Simulation summary

one-shot HSE06 on r2SCAN+rVV10 orbitals and geometries run on a free-standing (111) film of 5 cation layers cut from cubic P-43m ZrO2, at -6% biaxial strain, bare, held to its symmetry (remark: this method missed its lab check; keeps its phase only while its symmetry is held; the k-mesh can miss a band edge) finished: IE from the bulk valence band edge (P⁺ face) = 8.33 eV, bulk-referenced IP on the negative side of the polarization = 8.51 eV
one-shot HSE06 on r2SCAN+rVV10 orbitals and geometries run on freestanding Hf₀.₅Zr₀.₅O₂ membrane with (011) faces and 4 cation layers, derived from the polar oIII polymorph (Pca2_1), 3 H₂O adsorbed per side and 1 H⁺ moved to the negative side from the positive side for every 37 Å², alternately stacked Hf and Zr planes, polar direction parallel to c (remark: not checked against measurements; sensitive to the arrangement of H; the k-mesh can miss a band edge) finished: ionization potential of the positively poled surface = 7.52 eV, ionization potential (IP) of the negative polar face = 6.68 eV, EA (positive polar face) = 1.83 eV, electron affinity (negative polarization face) = 0.99 eV, computed VBM–CBM gap (counting any surface states) = 5.69 eV
r2SCAN+rVV10 run on isolated slab with 6 metal-atom layers built from bulk antipolar Pbca HfO₂ in the (001) orientation, indexed in a 10.0 × 5.2 × 5.0 Å basis, double-sided H₂O adsorption, 5 per side per 52 Å² cell (remark: the same calculation in HSE06 missed its lab check; some molecules are loosely bound and turn easily; sensitive to the arrangement of H; the k-mesh can miss a band edge) finished: ionisation potential from the bulk valence band maximum averaged over the two faces = 6.33 eV
one-shot HSE06 on r2SCAN+rVV10 orbitals and geometries run on unsupported (001) thin film of brookite-phase TiO₂ with 6 cation layers, indexed in a 9.2 × 5.4 × 5.1 Å basis, double-sided H₂O adsorption, 1 per side per 50 Å² cell (remark: this method missed its lab check; sensitive to the arrangement of H; the k-mesh can miss a band edge) finished: ionisation potential from the bulk valence band maximum averaged over the two faces = 8.26 eV
one-shot HSE06 on r2SCAN+rVV10 orbitals and geometries run on a free-standing (10-10) film of 6 cation layers cut from wurtzite (P63mc) ZnO, 2×1 cell, with 1 × (O replaced by 2 F) on each face per 34 Å² cell (remark: this method missed its lab check; the k-mesh can miss a band edge) finished: ionisation potential from the bulk valence band maximum averaged over the two faces = 8.12 eV